First-principles data

Formula, Symmetry, System, Method, Result
shandite-type Co3InSnS2, -, -, r²SCAN+rVV10, G 76 GPa; E-modulus 188 GPa
GdPdCd, P-62m, -, r2SCAN, E_f -0.7 eV per atom
GaSiO3, #88, -, r2SCAN, density ρ 3.08 g/cm³; formation energy ΔE_cp relative to the most competing phases 133 meV per atom; E_coh 5.59 eV per atom
Mg3Rh2Cu, #164, -, r²SCAN+rVV10, compression modulus 115 GPa
Sc2TeSe, R3m, -, r2SCAN, cell volume per atom 23 Å^3/atom
silicon monoselenide (SiSe), #51, -, HSE06, computed bandgap energy 0.7 eV
Zr7Ta8CrC16, P-1, -, r2SCAN, compression modulus 276 GPa
TbCu4Ag, F-43m, (110) surface, the study of adsorption in HSE06 (starting from r²SCAN's structures), E_ad of S using HSE06 -2.348 eV